DFT results

Task: estimate the DFT (PBE) result for cubic ReU2H6 [Fm-3m] (no spin).
Answer: crystallographic density D_x 12.58 g/cm³, atomisation energy per atom 3.77 eV per atom and total DOS at the Fermi energy 1.94 per eV per atom

Task: estimate the r2SCAN+U result for tetragonal ReVSrO6 [P4/nmm].
Answer: volume per atom 12.4 Å3/atom

Q: What does a learned potential, on a structure that the potential relaxed and DFT didn't give for trigonal CrBeSrN3 [P312]?
A: The MLIP-relaxed volume (no DFT relaxation) is 14.09 Å3/atom, the MLIP formation energy (MLIP-relaxed structure, no DFT relaxation) is -0.685 eV per atom and the MLIP energy above competing phases (MLIP-relaxed structure, no DFT relaxation) is 222 meV/atom.

Q: What does a fit to the RPA's screening (on r2SCAN's bands) give for alpha-Al2ZnS4?
A: The range-separation parameter μ is 1.30 Å⁻¹.

Task: estimate the DFT (PBE) result for KScO2 [R-3m].
Answer: volume per atom 14.0 Å3/atom

Task: estimate the r2SCAN meta-GGA result for W9B4P4 [P-4m2].
Answer: G 141 GPa and modulus of elasticity 364 GPa

Q: What does r2SCAN meta-GGA give for rhombohedral VTiO2 [R-3m] (no spin)?
A: The crystallographic density D_x is 5.85 g/cm³, the atomisation energy per atom is 5.84 eV per atom and the total DOS at the Fermi energy is 1.08 per eV per atom.

Q: What does r2SCAN+rVV10 give for orthorhombic DySBr [Pmmn]?
A: The crystallographic density D_x is 5.26 g/cm³ and the signed distance to the hull of all other phases (positive above) is -2 meV/atom.
In the lab, DySBr (Pmmn) shows a density of 5.24 g/cm³ (FeOCl type, X-ray density).

Q: What does r2SCAN meta-GGA give for hexagonal Be3Mn2Ge3 [P6_3/mcm]?
A: The volume per atom is 13.3 Å3/atom.

Task: estimate the LDA against the same mixture result for monoclinic LiBPO4F [P2_1] (compare: mixture).
Answer: E(compound) − E(competing-phase mixture) in DFT-LDA 34 meV/atom

Task: estimate the r2SCAN meta-GGA result for trigonal RbScSe2O8 [P-3].
Answer: crystallographic density D_x 3.49 g/cm³, signed distance to the hull of all other phases (positive above) -30 meV/atom and atomisation energy per atom 4.37 eV per atom

Task: estimate the r2SCAN meta-GGA result for trigonal IrOsRe2B2 [P3m1] (no spin).
Answer: crystallographic density D_x 18.41 g/cm³, atomisation energy per atom 7.37 eV per atom and total DOS at the Fermi energy 0.48 per eV per atom